We ran DFT (PBEsol) on a (110) slab of TiMnIrZn (thickness ~8 Å, Zr replacing the outermost Ti atoms) and found that its average nearest-neighbor distance is 2.553 Å, its thickness d from the bottommost to the topmost atom is 7.365 Å and its nearest-neighbor distance between a substituted site and the rest of the film is 2.606 Å. We ran r2SCAN+rVV10 on neutral interstitial helium (He_i) in MnAu2 [Pnma] (24 atoms/cell) and found that its electronic density of states near the Fermi level (within about 0.4 eV) is 0.359 states/eV per atom, its M_tot per cell is 0.026 μ_B and its max. atomic spin moment ms is 4.356 μ_B. We ran DFT-LDA on a platinum-on-silicon substitution (Pt_Si) in Zn2SiO4-II (on 1 of 4 sublattice sites) and found that its M_tot per cell is 2 μ_B and its max. atomic spin moment ms is 0.912 μ_B. We ran r2SCAN+rVV10 on the (001) surface of TlMnCl3 [Pnma] (21.7 Å film) and found that its electron affinity is 3.32 eV. When ordered Cd0.875Hg0.125S0.875Se0.125 [R3m] is calculated with DFT-LDA, the calculated energy separation between the highest filled and lowest empty states is 0.040 eV. We ran r2SCAN meta-GGA on the (101) surface of Ti5CuAl4 [P4/mmm] (8.3 Å film) and found that its electronic density of states near the Fermi level (within about 0.2 eV) is 1.024 states/eV per atom. When Y6ZnSe5 [C2/m] is calculated with DFT (PBEsol), the lowest ω_opt(Γ) (< 0 if imaginary) is 82.07 cm-1. When the (11-20) surface of SrAg2Te2 [P-3m1] (6.9 Å thick film) is calculated with HSE06 hybrid DFT, the VBM depth below vacuum is 4.79 eV. We ran optB88-vdW on Ti2NbWCo2 [I4/mmm] and found that its electronic density of states near the Fermi level (within about 0.4 eV) is 1.019 states/eV per atom. When the (110) surface of Ru2Ni2Cu [I4/mmm] (3.7 Å thick film) is calculated with HSE06 hybrid DFT, the calculated band gap is 0.00 eV. When LaIr2B2C [I4/mmm] is calculated with MACE-MPA-0 (machine-learned potential), the volume is 13.2 Å³ per atom. We ran r2SCAN meta-GGA on the (010) surface of CaMnF6 [C2/m] (5.7 Å thick film) and found that its net magnetic moment μ is 0.38 μ_B/atom. We ran HSE06 hybrid DFT on an indium-on-aluminum substitution (In_Al) (site 1 of 2) in ordered W1.5Mo1.5Al [Pmm2] (on 1 of 8 sublattice sites) and found that its electronic density of states near the Fermi level (within about 0.4 eV) is 0.345 states/eV per atom. We ran DFT (PBEsol) on a lanthanum-on-strontium substitution (La_Sr) in Sr2Pt3AgAl4 [P-4m2] (on 1 of 8 sublattice sites) and found that its electronic density of states near the Fermi level (within about 0.4 eV) is 0.571 states/eV per atom. When the (010) surface of SrSiO3 [Pna21] (22.5 Å film) is calculated with HSE12s, the VBM depth below vacuum is 6.78 eV. When BaAu2BiSb [P4/nmm] is calculated with PET-OMAD-S (machine-learned potential), the lowest ω_opt(Γ) (< 0 if imaginary) is -38.88 cm-1. When the (100) surface of Mg4NiO5 [C2/m] (17.1 Å film) is calculated with r2SCAN meta-GGA, the net magnetic moment μ is 0.20 μ_B/atom. We ran DFT-LDA on the (110) surface of Hf2CuGa [Fm-3m] (9.2 Å film) and found that its vacuum work function is 4.41 eV. We ran OFR2 on Au3Ag2In3 [C2/m] and found that its electronic density of states near the Fermi level (within about 0.4 eV) is 0.308 states/eV per atom. When V substituting for W (site 1 of 2) in Ca3WO6 [R-3] (1 in 4) is calculated with SCAN+rVV10, the M_tot per cell is 1 μ_B and the max. atomic spin moment ms is 0.139 μ_B. We ran HSE06 hybrid DFT on a (100) slab of Pt2Pd3Zn2 (roughly 13 angstroms thick, using the ordered phase's crystallographic axes) and found that its electronic density of states near the Fermi level (within about 0.2 eV) is 0.509 states/eV per atom. We ran rev-vdW-DF2 on Al3Sc6In2GaN12 [P-1] and found that its volume is 10.8 Å³ per atom. We ran HSE06 hybrid DFT on the (11-20) surface of Sc6BiO12 [R-3] (9.4 Å thick film) (remark: doubtful: it includes the strain energy of another functional's geometry) and found that its surface energy per unit area is 1.24 J/m². We ran HSE06 hybrid DFT on MgHg2Zn2Se5 [I-4m2] and found that its calculated largest gap near EF is 1.342 eV and its calculated energy separation between the highest filled and lowest empty states is 1.342 eV. We ran HSE06 hybrid DFT on the (11-20) surface of Ca2TeCl2 [P-3m1] (9.0 Å thick film) and found that its VBM depth below vacuum is 5.23 eV. When Pb substituting for Cr in MgCr3VS8 [R3m] (1 in 6) is calculated with PBEsol+DMFT, the max. long-lived d moment (PM state) is 3.089 μ_B and the max. d-shell μ_inst is 3.319 μ_B. When the (101) surface of Zr2TiGa2 [P4/mbm] (8.3 Å thick film) is calculated with DFT (PBEsol), the surface energy per unit area is 2.16 J/m². When a two-dimensional crystal of GaSBr [Pmn2_1] (3 monolayers) is calculated with PBEsol+D3(BJ), the calculated band gap is 2.15 eV. We ran HSE06 hybrid DFT on a neutral ruthenium vacancy defect (Vac_Ru) in ordered Ta1.5Nb0.5WRu [Pmm2] (32-site supercell, all Δμ = 0 relative to the elemental phases) (remark: doubtful: it includes the strain energy of another functional's geometry) and found that its E_f is 3.26 eV. We ran r2SCAN meta-GGA on the (010) surface of CsCNSe [Pnma] (6.3 Å film) and found that its electron affinity is 1.07 eV. We ran r2SCAN meta-GGA on the (100) surface of Co2Pt2Ni5 [C2/m] (10.2 Å thick film) and found that its average nearest-neighbor distance is 2.440 Å, its separation of the film's two opposite outermost atomic planes is 9.505 Å and its minimum interatomic distance is 2.371 Å. When the (110) surface of CaIr2Sn2 [P4/nmm] (8.7 Å thick film) is calculated with r2SCAN meta-GGA, the vacuum work function is 4.23 eV.